Computed values

* uncovered (111) face of platinum, surface Pt atom (bonded to H and 9 Pt, and to 2 B of the adsorbate; 0.2 Å above the adsorbate-free surface's top heavy atom) beside reacted B2H6 (split into B2H3 (on Pt) and 3 × H (on Pt)), adsorbed at a surface density of 0.94 × 10¹⁴ per cm²: r2SCAN ΔSCF on r2SCAN+rVV10 geometries (remark: its lab check passed, but had no case like this; other products may be lower) binding energy of the Pt 4f7/2 photoemission line (zero at the Fermi level, calibrated using one measured line) 72.10 eV, Pt 4f7/2 binding energy shift relative to the substrate peak 1.04 eV, ΔBE_initial(Pt 4f7/2) vs. substrate peak 0.53 eV, final-state contribution to the Pt 4f7/2 core-level shift relative to the substrate peak 0.51 eV